DFT results

- InGaZnO4 in the amorphous phase, Zn atom (bonded to 4 O; 3.58 Å from the defect) at an O vacancy (charge +2; the missing O was bonded to 2 In, 1 Ga and 1 Zn; nearest metals Ga at 2.2 Å, Zn at 2.4 Å, In at 2.4 Å, In at 3.0 Å and Zn at 3.4 Å): r²SCAN (remark: such values missed their lab check; a learned potential made the glass) ⁶⁷Zn quadrupolar coupling constant C_Q -19.3 MHz, quadrupole asymmetry parameter η 0.70